Simulation summary

Task: estimate the r2SCAN meta-GGA result for orthorhombic CrIrO4 (space group Cmmm, orthorhombic).
Answer: Wulff shape elongation 1.11, flatness of the Wulff construction 1.38, fraction of the Wulff shape covered by the predominant {hkl} family 44 %, average surface energy of the equilibrium crystal shape 1.64 J/m², formation energy of a 5 nm nanoparticle -1.439 eV atom⁻¹ and equilibrium morphology sphericity 0.90

Q: What does r2SCAN meta-GGA give for triclinic KCu4(PO4)3 (space group P-1, triclinic)?
A: The Wulff shape elongation is 1.05, the flatness of the Wulff construction is 1.49, the fraction of the Wulff shape covered by the predominant {hkl} family is 24 %, the average surface energy of the equilibrium crystal shape is 0.495 J/m², the formation energy of a 5 nm nanoparticle is -1.736 eV atom⁻¹ and the equilibrium morphology sphericity is 0.88.